formula; case; theory; e²qQ/h for ⁶⁹Ga [MHz]; N↑ − N↓ in the atom's Voronoi cell [electrons]
GaN; substitutional lithium impurity at the gallium site adjacent to a substitutional germanium impurity at the gallium site (LiGa–GeGa), charge 0, spin 1/2, about Cs symmetry, nucleus: Ga with 4 N at 1.94 to 1.96 Å, 4.36 Å from the atom with the most spin, mean of 2 alike; PBEsol on HSE06 geometries; 3.17; 0.001
monoclinic Ga2O3; interstitial hydrogen adjacent to a substitutional lithium impurity at the gallium site (H(i)–Li(Ga)), charge 0, spin 1/2, on the Ga site with 4 O at a mean 1.84 Å, about C1 symmetry, nucleus: Ga with 4 O at 1.82 to 1.86 Å, 3.3 Å from the atom with the most spin; r2SCAN on HSE06 geometries; 16.9; -0.002